First-principles data

formula; space group; case; functional; remark; result
(001)-oriented GaSb surface; Pa-3, cubic; slab thickness = 11.3 Å; vdW-DF-cx; doubtful; DOS within ~0.2 eV of EF 0.080 states/eV per atom
Hf3TiC4; R-3m; (11-20) surface, 8.0 Å film; DFT (PBE); -; DOS within ~0.2 eV of EF 0.398 states/eV per atom
(11-20)-oriented Ca2N surface; R-3m, rhombohedral; slab thickness = 8.9 Å; DFT (PBEsol); -; DOS within ~0.2 eV of EF 0.358 states/eV per atom
BaZrGe2; Pmn21; (100) surface, 7.8 Å film; DFT (PBE); -; DOS within ~0.2 eV of EF 0.496 states/eV per atom
YBr; P-3m1; sheet, 1 layer; rVV10; -; DOS within ~0.2 eV of EF 1.365 states/eV per atom
Ti2CrN3; Immm; (001) surface, 8.8 Å film; DFT (PBEsol); -; "DOS within ~0.2 eV of EF 0.412 states/eV per atom; spin polarisation near the Fermi level 6.54 %; highest spin magnetic moment among all atomic sites 2.098 μ_B"
SnMoS4; C2/m; sheet, 1 layer; PBE+D3(BJ); -; DOS within ~0.2 eV of EF 0.355 states/eV per atom
Mo2W3; Fmmm, orthorhombic; -; DFT (r2SCAN); -; DOS within ~0.2 eV of EF 0.471 states/eV per atom
(10-10)-oriented Sn2CuCo surface; P-3m1, trigonal; slab thickness = 13.8 Å; DFT (r2SCAN); -; DOS within ~0.2 eV of EF 0.632 states/eV per atom
(010)-oriented AlCu3 surface; P2_1/m, monoclinic; slab thickness = 5.4 Å; DFT (r2SCAN); doubtful; DOS within ~0.2 eV of EF 0.299 states/eV per atom
(100)-oriented NbTiP2 surface; Imm2, orthorhombic; slab thickness = 5.0 Å; DFT (PBEsol); -; DOS within ~0.2 eV of EF 0.830 states/eV per atom
FeB; -; thin (001)-oriented layer, thickness ~8 Å, Mn replacing the outermost Fe atoms; revPBE; -; "DOS within ~0.2 eV of EF 0.602 states/eV per atom; spin polarisation near the Fermi level -41.55 %; highest spin magnetic moment among all atomic sites 2.608 μ_B"
(110)-oriented AgTi2 surface; I4/mmm, tetragonal; slab thickness = 12.1 Å; DFT (r2SCAN); -; DOS within ~0.2 eV of EF 1.266 states/eV per atom
(001)-oriented orthorhombic PdSi surface; -; slab thickness = 9.3 Å; DFT (PBE); -; DOS within ~0.2 eV of EF 0.507 states/eV per atom
(11-20)-oriented NbTiN2 surface; P3m1, trigonal; slab thickness = 8.0 Å; DFT (PBE); -; DOS within ~0.2 eV of EF 0.598 states/eV per atom
(11-20)-oriented AlNi surface; R-3m, rhombohedral; slab thickness = 5.4 Å; DFT (LDA); -; DOS within ~0.2 eV of EF 0.566 states/eV per atom